adsorbed CHOH on Mo(321)
functional: rev-vdW-DF2
shortest C–Mo bond length between adsorbate and surface: 2.23 angstrom
shortest O–Mo bond length between adsorbate and surface: 2.21 angstrom
C–H bond distance in the adsorbate: 1.10 angstrom
C–O bond distance in the adsorbate: 1.50 angstrom
O–H bond distance in the adsorbate: 1.00 angstrom